Simulation summary

[dielectric-dependent range-separated hybrid r²SCAN] Te_W in free-standing monolayer 2H-WTe₂ (remark: the defect holds the carrier little better than the perfect sheet does; such values missed their lab check): double acceptor level (1-/2-) above Ev = 1.79 eV, double acceptor level (1-/2-) below Ec = 0.11 eV, vacuum-referenced (-1/-2) charge transition level = -3.41 eV
[r²SCAN+rVV10 + SOC] free-standing single layer of GaS with one Ga atom missing (remark: one charge is never the lowest in HSE06 (negative U); such values missed their lab check): donor level (1+/0) above Ev = 0.52 eV, donor level (1+/0) below Ec = 2.28 eV, vacuum-referenced (+1/0) charge transition level = -5.97 eV, acceptor level (0/1-) above Ev = 0.72 eV, acceptor level (0/1-) below Ec = 2.09 eV, vacuum-referenced (0/-1) charge transition level = -5.77 eV
[TASK on r²SCAN geometries] SiGe (F-43m) with Bi on 6.25% of the Ge sites (1.5×10²¹ cm⁻³), ordered alloy, periodic array of neutral dopants, at the undoped r2SCAN lattice, no spin-orbit coupling (remark: the same calculation in HSE06 missed its lab check; the Fermi level is uncertain; the sampled k-points may miss some valleys): Fermi level relative to the valence band maximum = 1.323 eV
[DD-r²SCAN] AlN, Sb at the N position, in its lowest form at each charge (remark: not checked against measurements): relaxation volume of the defect with charge +1, electron chemical potential at the VBM = 22.3 Å3, Ω_rel for q = +1 with EF at the conduction-band minimum = 29.3 Å3, dΔE_f/dε for (001) in-plane biaxial strain (positive in tension), q = +1, εF = 0 at the VBM = -471 meV/%, strain sensitivity of the charged-state formation energy at the VBM, q = +1, uniaxial tensile stress along [100], signed per unit tensile strain = -168 meV/%
[B2GP-PLYP-D3(BJ)//ωB97X-D3(BJ)] gas-phase dissociation Hf(OEt) → Hf + OEt (remark: not checked against measurements; an atom's spin-orbit lowering may be too small; a structure keeps a stray imaginary mode): BDE(0 K) = 5.31 eV
[DFT-r2SCAN] (B, Y)-codoped w-AlN with B on 4.17% and Y on 4.17% of cation sites, stress-free, one quasi-random Al44B2Y2N48 cell: clamped static relative permittivity perpendicular to the c axis = 8.54, ε33^S (static) = 9.78
[scalar-relativistic MP2] single gas-phase pair of neutral Li and Co atoms, lowest electronic state found, spin-unrestricted (remark: unlike r2SCAN's): net number of unpaired electrons at 1 Å = 0.00
[DFT-r2SCAN] (Zn, Ta)-codoped w-AlN with Zn on 4.17% and Ta on 2.08% of cation sites, stress-free, one quasi-random Al45Zn2TaN48 cell, single domain (remark: not checked against measurements): stiffness tensor element c11 = 390 GPa, stiffness tensor element c12 = 137 GPa, stiffness tensor element c13 = 108 GPa, stiffness tensor element c33 = 364 GPa, stiffness tensor element c44 = 117 GPa
[DFT-r2SCAN] amorphous In-Ga mixed oxide with a molar In-to-Ga ratio of 3:1, In atom (bonded to 6 O; to 5 O without the defect; 2.82 Å from the defect) at interstitial H (charge -1; as a hydroxyl; nearest metals In at 2.6 Å, In at 2.8 Å, In at 2.8 Å, In at 2.9 Å and Ga at 3.0 Å) (remark: not checked against measurements; a learned potential made the glass; the structure isn't a minimum in HSE06; it may ionize in a larger cell; metals trap two of the electrons, and in HSE06 such forms are almost never as stable as charge +1; includes a lasting rearrangement of the glass; without the cell's charged background, about 0.2 eV higher per unit of positive charge; with the core hole its sign may differ): initial-state contribution to the In 1s binding energy shift from the average over In atoms in the defect-free film = -0.43 eV, initial-state chemical shift of the In 1s XPS binding energy from the same atom's defect-free value = -0.53 eV
[transition-state theory on optB88-vdW//r²SCAN+rVV10] clean Pt(111) surface, reaction Ru(C6H6)(chd) → C12H13Ru* + H* (by C-H scission; Ru(C6H6)(chd) = (benzene)(1,3-cyclohexadiene)ruthenium), 1.07 nm² cell, gas at 10 Pa (remark: r2SCAN+rVV10 missed its lab check on sticking probabilities; a lower, reacted state exists; its electronic state is in doubt; the saddle may be that of another motion): log10 of the net rate per site in s⁻¹ at 150 °C, ignoring competing reactions = 4.2, log10 of the net rate per site in s⁻¹ at 250 °C, ignoring competing reactions = 4.2, log10 of the net rate per site in s⁻¹ at 350 °C, ignoring competing reactions = 4.1, log10 of the net rate per site in s⁻¹ at 450 °C, ignoring competing reactions = 4.0
[LAK on r²SCAN geometries] InAs (space group F-43m) doped with S to 1.1×10²¹ cm⁻³ (6.25% substitution of As), periodic array of neutral dopants, at the undoped r2SCAN+rVV10 lattice, no spin-orbit coupling (remark: not checked against measurements; the sampled k-points may miss some valleys): Fermi level referenced to the CBM in the charged, jellium-compensated undoped cell with as many conduction electrons = 1.318 eV
[PBE0-D3(BJ)] gaseous W(NtBu)2(OEt)2: dipole moment = 1.26 D, orbital energy of the HOMO = -6.37 eV, computed ΔE_HOMO-LUMO = 6.10 eV, E_ZPVE = 1034.9 kJ mol⁻¹, S°_298 = 673 J/(mol K), harmonic wavenumber of the most intense infrared absorption = 1140 1/cm
[optB88-vdW//r²SCAN+rVV10] bare W(110), MoO2Cl2 adsorbed on a full inhibitor layer of pyridine (bound by pyridine → C5H4N* + ½ H2; 4.7 per nm²), 1.48 nm² cell (remark: not checked against measurements; it binds more strongly between the inhibitors; the adsorbed precursor is ionized, so this holds only at about one per cell): molecular adsorption energy (negative if bound) = -1.03 eV
[DD-PBE0] a-In-Ga-Zn-O (In:Ga:Zn = 1:2:1) containing an H_i defect, 171-atom sample no. 3, Fermi level at the conduction band minimum, against ½H2 (remark: a learned potential made the glass; not checked against measurements): E_form (q = +1, most stable site) = -0.35 eV, defect formation energy at the lowest-energy site (q = -1, only the hydride counted for q = -1) = 0.23 eV
[DFT-HSE06] diamond (C), H in an interstitial position neighboring a single vacancy, charge -2, spin 1/2, about Cs symmetry, nucleus: C with 4 C at 1.53 to 1.55 Å, 2.43 Å from the atom with the most spin, mean of 4 alike: smallest-magnitude principal value of the ¹³C hyperfine tensor = 17.5 MHz, intermediate-magnitude principal value of the ¹³C hyperfine tensor = 17.7 MHz, largest-magnitude principal value of the ¹³C hyperfine tensor = 25.4 MHz, core-polarization correction to the ¹³C Fermi-contact hyperfine coupling = -2.43 MHz
[r²SCAN+rVV10] Ag adatom on free-standing graphene with a hexavacancy (one six-membered ring missing) whose 6 rim atoms are replaced by O, where it lands (remark: this method missed its lab check): out-of-plane distance from the centre plane of the sheet = 1.43 Å
[rev-vdW-DF2] clean Ru(0001) surface, band of the torsion of CH3 bonded to N (the lower in wavenumber of 2 such; 4 modes per cell) at the reacting site after the step Hf(NMe2)4 → Hf(NMe2)3* + NMe2*, 1.0 nm² cell (remark: not checked against measurements; the product may have lower forms): IIR per cell (E ⊥ surface) = 0.3 km/mol
[transition-state theory on optB88-vdW//r²SCAN+rVV10] amorphous SiO₂ surface bearing 4.1 OH groups per nm², reaction O-H* + Hf(NO3)4 → O-Hf(NO3)3* + HNO3 at a full inhibitor layer of (dimethylamino)trimethylsilane (bound by SiMe3(NMe2) + H* → SiC3H9* + C2H7N; 2.8 per nm²), 1.45 nm² cell, gas at 10 Pa (remark: not checked against measurements; one patch of a glass that a learned potential made; the slab has a lower form; with estimated vibrations): common logarithm of the forward reaction rate coefficient (per second, from the adsorbed state) at 250 °C = -10.5
[ωB97X-D3(BJ)] exchange reaction ZnCl₂(g) + BH₃(g) → ZnHCl(g) + BH₂Cl(g): length of the newly formed Zn–H bond in the first product = 1.52 Å, Mayer bond order of the new Zn-H bond in the first product = 0.96, Hirshfeld charge q(Zn) in the first product = 0.45 e
[HSE06 on r²SCAN geometries] InGaZnO₄ (amorphous, low density, 5.53 g/cm³), O atom (neighbours Zn at 1.95 Å (which has 4 O), In at 2.08 Å (5 O), In at 2.08 Å (5 O); 3.44 Å from the defect) at an O vacancy holding one H (charge 0; as H on metal; the missing O was bonded to 3 In and 1 Ga; nearest metals In at 1.9 Å, Zn at 2.1 Å, In at 2.3 Å, Ga at 3.0 Å and Ga at 3.5 Å) (remark: not checked against measurements; a learned potential made the glass; this form is never the stable one in HSE06): one-third of the trace of the ¹⁷O hyperfine tensor = -53.5 MHz, principal value of A(¹⁷O) with the smallest magnitude = -42.8 MHz, ¹⁷O hyperfine principal value (intermediate in magnitude) = -43.2 MHz, ¹⁷O hyperfine principal value (largest in magnitude) = -74.5 MHz
[DFT-r2SCAN] N_O defect in a-In-Ga-O (In/Ga = 1/2), Fermi level at the conduction band minimum, against ½N2 and ½O2 (remark: a learned potential made the glass; not checked against measurements, and a related check on crystals missed): SD of E_form over sites (charge state +1) = 0.42 eV, SD of E_form over sites (charge state -1) = 0.40 eV
[DD-PBE0 on HSE06 geometries] Si, F in an interstitial position neighboring a Zn substitutional, charge +1, spin 1, about Cs symmetry, nucleus: Si with 4 Si at 2.34 to 2.36 Å, 6.81 Å from the atom with the most spin, mean of 2 alike (remark: the ground state is unsure; not fully relaxed; sensitive to the k-mesh; the isotropic part lacks core polarization): isotropic hyperfine constant a(²⁹Si) = -5.39 MHz, ²⁹Si anisotropic hyperfine parameter b (with A∥ = a + 2b) = -2.54 MHz
[r²SCAN+rVV10] amorphous WO3 with 4.1 OH per nm² (a model of tungsten's native oxide), H2O adsorbed on a full inhibitor layer of butanethiol (bound by BuSH + OH* → C4H9S* + H2O; 4.1 per nm²), 1.46 nm² cell (remark: one patch of a glass that a learned potential made): change in the cell's dipole moment on adsorption (positive if its positive end points outward) = -0.18 e Å, ZPE correction to E_ads = 0.07 eV, entropy change on adsorption (harmonic approximation, 250 °C, 1 bar) = -120 J/(mol K)
[DFT-r2SCAN] rutile SnO₂, N at the O position neighboring F at the O position, in its lowest form at each charge (remark: the supercell may bias an open shell's anisotropy; not checked against measurements): dΔE_f/dε for (001) in-plane biaxial strain (positive in tension), q = +1, εF = 0 at the VBM = -36 meV/%, strain sensitivity of the charged-state formation energy at the VBM, q = +1, uniaxial tensile stress along [100], signed per unit tensile strain = -7 meV/%
[TASK on r²SCAN+rVV10 geometries] orthorhombic (Pca2_1) HfO₂(111) ferroelectric capacitor with N-terminated MoN(0001) electrodes at zero bias, 6 cation planes thick, NiAs-type MoN strained to fit the film, abrupt single-domain model, polarization counted from cubic fluorite (remark: the same calculation in r2SCAN+rVV10 missed its lab check; the electrode is strained by up to 5.9%; an electrode reconstructed; includes any change in the interface's bonding): electron barrier change ΔΦn upon polarization switching (away from the electrode minus toward it) = 0.28 eV
[ωB97M-V without VV10//ωB97X-D3(BJ)] gaseous Pt(PMe3), name: (trimethylphosphine)platinum: dipole moment = 2.13 D
[DFT-HSE06] wurtzite Al₀.₆₇Sc₀.₃₃N with Zn on 6.25% of the cation sites and compensating vacancies on 2.08% of the N sites, stress-free, one quasi-random Al29Sc16Zn3N47 cell (remark: not checked against measurements): a-axis lattice constant = 3.279 Å, lattice parameter c = 5.007 Å
[transition-state theory on rev-vdW-DF2//r²SCAN+rVV10] bare TiN(100), reaction [C6H18NSi2]* + Ru(EtCp)2 → EtCp* + [C6H18NSi2]Ru(EtCp) (Ru(EtCp)2 = bis(ethylcyclopentadienyl)ruthenium) at a full inhibitor layer of hexamethyldisilazane (bound by SiMe3(NHSiMe3) → Si2C6H18N* + ½ H2; 1.7 per nm²), 1.78 nm² cell, gas at 10 Pa (remark: not checked against measurements; from a constrained structure, not a true saddle; its electronic state is in doubt; with estimated vibrations): common logarithm of the forward reaction rate coefficient (per second, from the adsorbed state) at 250 °C = -46.9
[DFT-r2SCAN] interface between bcc Ta(110) and CsCl-structured NiAl(110), listed from the bottom up, matched at 6:4 surface cells, each crystal's close-packed rows turned from the last one's by 16° (remark: this method missed its lab check; an idealized interface): interfacial work of adhesion, NiAl overlayer on Ta = 3.87 J/m²
[PBEsol + Boltzmann transport] face-centered cubic Cu(110) with randomly deposited, annealed Cl at an areal density of 3.7 atoms/nm², mean of 2 samples, 108 Å² surface cell (remark: the same calculation in r2SCAN missed its lab check): fraction of drift momentum lost in surface scattering, 1 - p (0 if specular) = 0.349, dρ/d(1/t) per surface in the thick-film limit, averaged over transport directions = 4.57 μΩ cm nm, (ρ_film − ρ0)·t/2 for a thick film with two identical surfaces, j ∥ [11̄0] = 4.55 μΩ cm nm, (ρ_film − ρ0)·t/2 for a thick film with two identical surfaces, j ∥ [001] = 4.59 μΩ cm nm
[PBE0-D3(BJ)//ωB97X-D3(BJ)] homogeneous gas reaction in which Ru(CO)₃ oxidatively adds CH₃OH to afford RuH(CH₃O)(CO)₃ (remark: the same calculation in ωB97M-V missed its lab check on activation energies): 298 K activation enthalpy for the singlet channel measured from the separated-reactant asymptote = -12.7 kJ mol⁻¹
[HSE06-D3(BJ) on r²SCAN+rVV10 geometries] two-layer vdW heterostructure stacked AbA BcB with MoSe₂ beneath WSSe (Se-W-S from the bottom), sites lettered from the bottom, anions in capitals, strained to a common lattice (remark: not checked against measurements): electrostatic potential of the top vacuum region relative to the bottom one = -747.5 mV